PBE0-D3(BJ)//ωB97X-D3(BJ) predicts that the gas-phase dissociative electron attachment e⁻ + TiMeF → TiMe⁻ + F (remark: not checked against measurements) has a thermochemical threshold energy at 0 K of 5.64 eV. PBE0-D3(BJ)//ωB97X-D3(BJ) predicts that the gas-phase dissociative ionization e⁻ + GaMe2(SiMe3) → GaMe2 + SiMe3⁺ + 2 e⁻ (remark: not checked against measurements) has a thermochemical threshold energy at 0 K of 9.08 eV. PBE0-D3(BJ)//ωB97X-D3(BJ) gives the gas-phase dissociative electron attachment e⁻ + MoF2Cl4 → MoFCl4⁻ + F (remark: not checked against measurements) a thermochemical threshold energy at 0 K of -1.15 eV. B2GP-PLYP-D3(BJ)//ωB97X-D3(BJ) predicts that the gas-phase dissociative ionization e⁻ + RuCpEt(CO) → RuCpEt + CO⁺ + 2 e⁻ (remark: not checked against measurements) has a thermochemical threshold energy at 0 K of 16.50 eV. B2GP-PLYP-D3(BJ)//ωB97X-D3(BJ) predicts that the gas-phase dissociative electron attachment e⁻ + PhCHO → Ph + HCO⁻ (parent molecule: benzaldehyde) (remark: not checked against measurements) has a thermochemical threshold energy at 0 K of 4.00 eV. B2GP-PLYP-D3(BJ)//ωB97X-D3(BJ) gives the gas-phase ion-pair formation e⁻ + GeH3(NMe2) → GeH2(NMe2)⁺ + H⁻ + e⁻ (remark: not checked against measurements) a thermochemical threshold energy at 0 K of 9.13 eV. r2SCAN-D4//ωB97X-D3(BJ) gives the gas-phase dissociative ionization e⁻ + Si(OH)(OtBu)3 → Si(OH)(OtBu)2 + OtBu⁺ (rearranged) + 2 e⁻ (remark: not checked against measurements) a thermochemical threshold energy at 0 K of 11.01 eV. PBE0-D3(BJ)//ωB97X-D3(BJ) gives the gas-phase dissociative ionization e⁻ + AlMe2(NSi2H6) → AlMe2⁺ + NSi2H6 + 2 e⁻ (remark: not checked against measurements) a thermochemical threshold energy at 0 K of 10.95 eV. PBE0-D3(BJ)//ωB97X-D3(BJ) predicts that electron-impact cracking of Sn(SH)₄ gas to Sn(SH)₃⁺ + SH + 2e⁻ (remark: not checked against measurements) has a thermochemical threshold energy at 0 K of 10.04 eV. ωB97M-V//ωB97X-D3(BJ) predicts that the gas-phase dissociative electron attachment e⁻ + SeCl(OiPr) → Se(OiPr)⁻ + Cl (remark: not checked against measurements) has a thermochemical threshold energy at 0 K of 0.82 eV. B2GP-PLYP-D3(BJ)//ωB97X-D3(BJ) gives the appearance of Br⁺ from gaseous SbBr₃ under electron impact (co-products: SbBr₂ + 2 e⁻) (remark: not checked against measurements) a thermochemical threshold energy at 0 K of 14.41 eV. B2GP-PLYP-D3(BJ)//ωB97X-D3(BJ) predicts that the gas-phase ion-pair formation e⁻ + BH2(OMe) → BH2⁺ + OCH3⁻ + e⁻ (remark: not checked against measurements) has a thermochemical threshold energy at 0 K of 12.66 eV. B2GP-PLYP-D3(BJ)//ωB97X-D3(BJ) gives the appearance of Cl⁺ from gaseous SnCl₂(OH)₂ under electron impact (co-products: SnCl(OH)₂ + 2 e⁻) (remark: not checked against measurements) a thermochemical threshold energy at 0 K of 16.49 eV. PBE0-D3(BJ)//ωB97X-D3(BJ) gives the gas-phase dissociative ionization e⁻ + TaCl5(NMe3) → TaCl4(NMe3)⁺ + Cl + 2 e⁻ (remark: not checked against measurements) a thermochemical threshold energy at 0 K of 9.98 eV. CCSD(T)//ωB97X-D3(BJ) gives the gas-phase DEA reaction SiCl(OH)₃ + e⁻ → Si(OH)₃⁻ + Cl (remark: not checked against measurements) a thermochemical threshold energy at 0 K of 3.73 eV. PBE0-D3(BJ)//ωB97X-D3(BJ) predicts that the gas-phase dissociative electron attachment e⁻ + Pt(MeCp)Me3 → PtMe3 + MeCp⁻ (remark: not checked against measurements) has a thermochemical threshold energy at 0 K of 1.60 eV. B2GP-PLYP-D3(BJ)//ωB97X-D3(BJ) predicts that the gas-phase ion-pair formation e⁻ + TaCl4(OMe) → TaCl3(OMe)⁺ + Cl⁻ + e⁻ (remark: not checked against measurements) has a thermochemical threshold energy at 0 K of 6.78 eV. B2GP-PLYP-D3(BJ)//ωB97X-D3(BJ) gives the gas-phase dissociative ionization e⁻ + nHexNH2 → CH3CH2CH2CH2CH2CH2 + NH2⁺ + 2 e⁻ (parent molecule: hexylamine) (remark: this method's mean absolute error is over its lab check's limit) a thermochemical threshold energy at 0 K of 14.60 eV. ωB97M-V//ωB97X-D3(BJ) predicts that the gas-phase dissociative ionization e⁻ + SnMe3(dmae) → SnMe2(dmae)⁺ + CH3 + 2 e⁻ (dmae: 2-dimethylaminoethoxo) (remark: not checked against measurements) has a thermochemical threshold energy at 0 K of 7.76 eV. B2GP-PLYP-D3(BJ)//ωB97X-D3(BJ) predicts that dissociative electron ionisation of an isolated CF₃OCH₃ molecule into CF₃OCH₂⁺, atomic hydrogen and 2 outgoing electrons (parent molecule: methyl trifluoromethyl ether) (remark: this method's mean absolute error is over its lab check's limit) has a thermochemical threshold energy at 0 K of 12.29 eV. ωB97M-V//ωB97X-D3(BJ) predicts that the gas-phase dissociative ionization e⁻ + Hf(SMe)4 → Hf(SMe)3⁺ (rearranged) + SMe + 2 e⁻ (remark: not checked against measurements) has a thermochemical threshold energy at 0 K of 10.16 eV. r2SCAN-D4//ωB97X-D3(BJ) gives the gas-phase ion-pair formation e⁻ + CoF(OH) → Co(OH)⁺ + F⁻ + e⁻ (remark: not checked against measurements) a thermochemical threshold energy at 0 K of 10.19 eV. r2SCAN-D4//ωB97X-D3(BJ) predicts that the gas-phase dissociative ionization e⁻ + GaCl2(StBu) → GaCl2 + StBu⁺ (rearranged) + 2 e⁻ (remark: not checked against measurements) has a thermochemical threshold energy at 0 K of 9.48 eV. r2SCAN-D4//ωB97X-D3(BJ) predicts that the gas-phase dissociative electron attachment e⁻ + AlCl2(Me-amd) → AlCl(Me-amd) + Cl⁻ (Me-amd: N,N'-dimethylacetamidinato) (remark: not checked against measurements) has a thermochemical threshold energy at 0 K of 1.68 eV. PBE0-D3(BJ)//ωB97X-D3(BJ) gives the gas-phase ion-pair formation e⁻ + SiH3(NMe2) → SiH2(NMe2)⁺ + H⁻ + e⁻ (remark: not checked against measurements) a thermochemical threshold energy at 0 K of 9.35 eV. r2SCAN-D4//ωB97X-D3(BJ) gives the gas-phase dissociative ionization e⁻ + SiH3(StBu) → SiH2(StBu) + H⁺ + 2 e⁻ (remark: not checked against measurements) a thermochemical threshold energy at 0 K of 17.17 eV. CCSD(T)//ωB97X-D3(BJ) predicts that the gas-phase dissociative electron attachment e⁻ + C2F5I → CF2ICF2 + F⁻ (parent molecule: pentafluoroiodoethane) (remark: not checked against measurements) has a thermochemical threshold energy at 0 K of 1.91 eV. PBE0-D3(BJ)//ωB97X-D3(BJ) gives the gas-phase dissociative electron attachment e⁻ + Rh(C5Me5)(CO) → Rh(CO) + C5Me5⁻ (remark: not checked against measurements; a ground state's spin is unsure) a thermochemical threshold energy at 0 K of 1.64 eV. CCSD(T)//ωB97X-D3(BJ) predicts that the electron-induced dipolar dissociation of gaseous RhH(CO) into H⁻ and Rh(CO)⁺ (remark: not checked against measurements; some of this molecule's thresholds have a large triples correction) has a thermochemical threshold energy at 0 K of 10.02 eV. CCSD(T)//ωB97X-D3(BJ) gives electron-impact cracking of HfO(OH) gas to HfO⁺ + OH + 2e⁻ (remark: not checked against measurements) a thermochemical threshold energy at 0 K of 12.45 eV. ωB97M-V//ωB97X-D3(BJ) gives the gas-phase ion-pair formation e⁻ + TaEtCl2 → TaEtCl⁺ (rearranged) + Cl⁻ + e⁻ (remark: not checked against measurements; a ground state's spin is unsure) a thermochemical threshold energy at 0 K of 8.11 eV. B2GP-PLYP-D3(BJ)//ωB97X-D3(BJ) predicts that the gas-phase dissociative ionization e⁻ + ZrCl4(PH3) → ZrCl4 + PH3⁺ + 2 e⁻ (remark: not checked against measurements) has a thermochemical threshold energy at 0 K of 10.20 eV.